Calculated properties

r²SCAN ΔSCF on HSE06 geometries gives a Ge atom (bonded to 3 Si at 2.38 to 2.41 Å and 1 Ge at 2.43 Å; 4.8 Å from the defect's centre; 6.2 Å into the Si0.75Ge0.25 from the interface) at interstitial H (charge -1; 8.7 Å into the Si0.75Ge0.25 from the interface) in a stack of SiO2/strained-Si0.75Ge0.25(001) (in-plane lattice constant of Si) (remark: atoms' shifts narrowly missed their lab check; one small model of the interface; the alloy is an ordered stand-in) a core-level Ge 2p binding-energy shift (relative to the mean line inside the Si0.75Ge0.25 without the defect) of -0.34 eV. r²SCAN ΔSCF on HSE06 geometries gives a Ge atom (bonded to 2 Si at 2.41 Å and 1 Ge at 2.58 Å; 2.1 Å from the defect's centre; 0.6 Å into the Si0.5Ge0.5 from the interface) at a Ge vacancy (charge 0; 2.1 Å into the Si0.5Ge0.5 from the interface) in a stack of pseudomorphic Si0.5Ge0.5 on Si(001) (remark: atoms' shifts narrowly missed their lab check; one small model of the interface) a core-level Ge 2p binding-energy shift (relative to the same atom without the defect) of -0.25 eV.